| Crystal | Symmetry | Theory | Result |
|---|---|---|---|
| TlCd2InF8 | #10 | r2SCAN shifted to the HSE06 gap | zero-frequency electronic refractive index 1.65; high-frequency dielectric constant ε∞ 2.72; n at 589 nm 1.69; static electronic birefringence 0.041; 589 nm birefringence 0.050; νd 24 |
| Gd2CrSbO7 | Imma | r2SCAN+U shifted to the HSE06 gap | zero-frequency electronic refractive index 2.02; high-frequency dielectric constant ε∞ 4.10; n at 589 nm 2.06; static electronic birefringence 0.040; 589 nm birefringence 0.045; νd 38 |
| Bi5Al3Br12 | #167 | r2SCAN+rVV10 shifted to the HSE06 gap | zero-frequency electronic refractive index 2.40; high-frequency dielectric constant ε∞ 5.77; n at 589 nm 2.84; static electronic birefringence 0.253; 589 nm birefringence 0.473; threshold energy for direct absorption of 1 per micrometer 2.24 eV |
| TlSnBr2F | #11 | r2SCAN+rVV10 shifted to the HSE06 gap | zero-frequency electronic refractive index 2.25; high-frequency dielectric constant ε∞ 5.08; n at 589 nm 2.38; static electronic birefringence 0.306; 589 nm birefringence 0.387; νd 13 |
| Tl2PbRuF8 | #10 | r2SCAN shifted to the HSE06 gap | zero-frequency electronic refractive index 1.80; high-frequency dielectric constant ε∞ 3.25; n at 589 nm 1.85; static electronic birefringence 0.105; 589 nm birefringence 0.132; threshold energy for direct absorption of 1 per micrometer 3.56 eV |
| AgPdP2O7 | #5 | r2SCAN shifted to the HSE06 gap | zero-frequency electronic refractive index 2.99; high-frequency dielectric constant ε∞ 8.93; n at 589 nm 1.94; static electronic birefringence 2.044; 589 nm birefringence 0.148; threshold energy for direct absorption of 1 per micrometer 0.91 eV |
| Tl2InAt3 | #71 | r2SCAN+rVV10 shifted to the HSE06 gap | zero-frequency electronic refractive index 2.76; high-frequency dielectric constant ε∞ 7.61; n at 589 nm 3.26; static electronic birefringence 0.009; 589 nm birefringence 0.058; threshold energy for direct absorption of 1 per micrometer 1.66 eV |
| alpha-BiI | C2/m | r2SCAN+rVV10 shifted to the HSE06 gap | zero-frequency electronic refractive index 3.14; high-frequency dielectric constant ε∞ 9.88; n at 589 nm 3.84; static electronic birefringence 0.304; 589 nm birefringence 0.349; threshold energy for direct absorption of 1 per micrometer 1.28 eV |
| Na6OTe2 | #164 | r2SCAN shifted to the HSE06 gap | zero-frequency electronic refractive index 2.10; high-frequency dielectric constant ε∞ 4.43; n at 589 nm 2.28; static electronic birefringence 0.038; 589 nm birefringence 0.020; threshold energy for direct absorption of 1 per micrometer 2.44 eV |
| Ac2MnIrO8 | #2 | r2SCAN+U shifted to the HSE06 gap | zero-frequency electronic refractive index 2.66; high-frequency dielectric constant ε∞ 7.06; n at 589 nm 2.94; static electronic birefringence 0.635; 589 nm birefringence 1.344; threshold energy for direct absorption of 1 per micrometer 1.12 eV |
| FrSb(AsO4)2 | P-3 | r2SCAN shifted to the HSE06 gap | zero-frequency electronic refractive index 1.70; high-frequency dielectric constant ε∞ 2.89; n at 589 nm 1.72; static electronic birefringence 0.045; 589 nm birefringence 0.049; νd 41 |
| Ca2YSbO6 | #146 | r2SCAN shifted to the HSE06 gap | zero-frequency electronic refractive index 1.86; high-frequency dielectric constant ε∞ 3.44; n at 589 nm 1.88; static electronic birefringence 0.025; 589 nm birefringence 0.025; νd 46 |
| NaLaP2O7 | #62 | r2SCAN shifted to the HSE06 gap | zero-frequency electronic refractive index 1.63; high-frequency dielectric constant ε∞ 2.65; n at 589 nm 1.64; static electronic birefringence 0.016; 589 nm birefringence 0.018; νd 74 |
| Ba3PdAl10O20 | #12 | r2SCAN shifted to the HSE06 gap | zero-frequency electronic refractive index 1.78; high-frequency dielectric constant ε∞ 3.16; n at 589 nm 1.81; static electronic birefringence 0.054; 589 nm birefringence 0.063; νd 35 |
| Ba2LaFeO6 | #225 | r2SCAN+U shifted to the HSE06 gap | zero-frequency electronic refractive index 2.42; high-frequency dielectric constant ε∞ 5.88; n at 589 nm 2.68; threshold energy for direct absorption of 1 per micrometer 2.72 eV; calculated absorption onset energy minus bandgap 0.06 eV; threshold energy for direct absorption of 10 per micrometer 2.87 eV |
| AuPF6 | #225 | r2SCAN shifted to the HSE06 gap + spin-orbit coupling | zero-frequency electronic refractive index 1.40; high-frequency dielectric constant ε∞ 1.96; n at 589 nm 1.41; νd 46; threshold energy for direct absorption of 1 per micrometer 3.70 eV; calculated absorption onset energy minus bandgap 0.69 eV |
| Rb3NiO2 | P42/mnm | r2SCAN+rVV10 shifted to the HSE06 gap | zero-frequency electronic refractive index 1.79; high-frequency dielectric constant ε∞ 3.21; n at 589 nm 1.85; static electronic birefringence 0.054; 589 nm birefringence 0.069; threshold energy for direct absorption of 1 per micrometer 3.42 eV |
| Tl3NdY2Se6 | #12 | r2SCAN+rVV10 shifted to the HSE06 gap | zero-frequency electronic refractive index 2.72; high-frequency dielectric constant ε∞ 7.43; n at 589 nm 2.98; static electronic birefringence 0.081; 589 nm birefringence 0.106; threshold energy for direct absorption of 1 per micrometer 2.78 eV |
| K2TiP2 | #72 | r2SCAN+rVV10 shifted to the HSE06 gap | zero-frequency electronic refractive index 2.69; high-frequency dielectric constant ε∞ 7.26; n at 589 nm 2.44; static electronic birefringence 1.084; 589 nm birefringence 1.104; threshold energy for direct absorption of 1 per micrometer 1.23 eV |
| C7H13N3O3 | #2 | r2SCAN+rVV10 shifted to the HSE06 gap | zero-frequency electronic refractive index 1.62; high-frequency dielectric constant ε∞ 2.62; n at 589 nm 1.63; static electronic birefringence 0.088; 589 nm birefringence 0.094; νd 56 |
| BaLa2TeO7 | #14 | r2SCAN shifted to the HSE06 gap | zero-frequency electronic refractive index 1.97; high-frequency dielectric constant ε∞ 3.90; n at 589 nm 2.01; static electronic birefringence 0.026; 589 nm birefringence 0.027; νd 43 |
| CuRuBr6 | #12 | r2SCAN+rVV10 shifted to the HSE06 gap | zero-frequency electronic refractive index 2.77; high-frequency dielectric constant ε∞ 7.65; n at 589 nm 2.38; static electronic birefringence 0.456; 589 nm birefringence 0.449; threshold energy for direct absorption of 1 per micrometer 1.47 eV |
| Cs2Rb3NpO6 | #12 | r2SCAN shifted to the HSE06 gap | zero-frequency electronic refractive index 1.81; high-frequency dielectric constant ε∞ 3.26; n at 589 nm 1.85; static electronic birefringence 0.008; 589 nm birefringence 0.009; νd 25 |
| Rb3Ac2UTe6 | C2/m | r2SCAN+rVV10 shifted to the HSE06 gap | zero-frequency electronic refractive index 2.30; high-frequency dielectric constant ε∞ 5.30; n at 589 nm 2.33; static electronic birefringence 0.139; 589 nm birefringence 0.048; threshold energy for direct absorption of 1 per micrometer 1.64 eV |